Q: What does r2SCAN give for Tl3Ca2HgF9 in P-3m1?
A: The volume per atom is 18 A^3/atom.

Q: What does r2SCAN give for HfRh5Ga4 in P4/mmm?
A: The volume per atom is 14 A^3/atom.

Q: What does r2SCAN+U give for Cu2CoO4 in Fd-3m?
A: The volume per atom is 10 A^3/atom.

Q: What does r2SCAN give for NaCoCrSe3 in P2_1/m?
A: The volume per atom is 21 A^3/atom.

Task: estimate the r2SCAN result for TiV2Ru5B2 in P4/mbm.
Answer: volume per atom 12 A^3/atom

Task: estimate the r2SCAN result for FeCo5Ni2 in I4/mmm.
Answer: volume per atom 11 A^3/atom

Task: estimate the r2SCAN result for Gd2MgRhO6 in P2_1/c.
Answer: volume per atom 12 A^3/atom

Q: What does r2SCAN give for SrZrN2 in I-42d?
A: The volume per atom is 18 A^3/atom.

Q: What does r2SCAN give for Ce2NBr in P6_3/mmc?
A: The volume per atom is 22 A^3/atom.

Q: What does r2SCAN+rVV10 give for KMgI2Cl in P2_1/m?
A: The volume per atom is 34 A^3/atom.

Q: What does r2SCAN give for TaNb2Mn8Al in P3m1?
A: The volume per atom is 14 A^3/atom.

Task: estimate the r2SCAN result for Sr2PtZn in P2_1/m.
Answer: volume per atom 29 A^3/atom

Task: estimate the r2SCAN result for Sc7Cl12 in R3.
Answer: volume per atom 23 A^3/atom

Task: estimate the r2SCAN result for Na2SrPuF8 in I-4m2.
Answer: volume per atom 14 A^3/atom

Q: What does r2SCAN give for Rb6O(PO4)Cl in F-43m?
A: The volume per atom is 25 A^3/atom.

Task: estimate the r2SCAN result for LaCoPdAs2 in P4/nmm.
Answer: volume per atom 18 A^3/atom

Q: What does r2SCAN+rVV10 give for AgUBr6 in C2?
A: The volume per atom is 31 A^3/atom.

Task: estimate the r2SCAN result for Mg6Zn5 in C2/m.
Answer: volume per atom 18 A^3/atom

Q: What does r2SCAN give for Nb2WMo in F-43m?
A: The volume per atom is 17 A^3/atom.

Task: estimate the r2SCAN result for PuPO in Cmcm.
Answer: volume per atom 17 A^3/atom

Q: What does r2SCAN+rVV10 give for Sr4RhCl3 in P2/c?
A: The volume per atom is 31 A^3/atom.

Task: estimate the r2SCAN+rVV10 result for CrVSe4 in P2/m.
Answer: volume per atom 21 A^3/atom

Q: What does r2SCAN give for Y2RuPt3Ga4 in P-4m2?
A: The volume per atom is 18 A^3/atom.

Q: What does r2SCAN give for Pt3Ga2S2 in R-3m?
A: The volume per atom is 17 A^3/atom.

Q: What does r2SCAN give for CuZn2 in Cmcm?
A: The volume per atom is 13 A^3/atom.

Q: What does r2SCAN give for Ta2BS in P6_3/mmc?
A: The volume per atom is 14 A^3/atom.

Q: What does r2SCAN give for LaRhGeSi in P2_1/m?
A: The volume per atom is 20 A^3/atom.

Q: What does r2SCAN give for YSc3Ni2 in Pmc21?
A: The volume per atom is 21 A^3/atom.

Task: estimate the r2SCAN+rVV10 result for KBiPdCl6 in P312.
Answer: volume per atom 29 A^3/atom

Q: What does r2SCAN give for Tm2OsB6 in Pbam?
A: The volume per atom is 10 A^3/atom.

Q: What does r2SCAN give for Nb4C3P in P6_3/mmc?
A: The volume per atom is 12 A^3/atom.

Q: What does r2SCAN give for Mg2Pd9Bi in P4/mmm?
A: The volume per atom is 16 A^3/atom.